Calculated properties

Compound	Symmetry	Case	Functional	Remark	²⁹Si Fermi contact term [MHz]	Silicon-29 dipolar hyperfine coupling constant (A∥ − A_iso)/2 [MHz]
diamond cubic Si	Fd-3m	B on Si's site next to interstitial Si, charge 0, spin 1/2, about Cs symmetry, nucleus: Si with 4 Si at 2.32 to 2.38 Å, 4.58 Å from the atom with the most spin	PBEsol on HSE06 geometries	this charge is never the stable one; rough, as it's sensitive to the k-mesh; the isotropic part lacks core polarization	-2.09	-2.91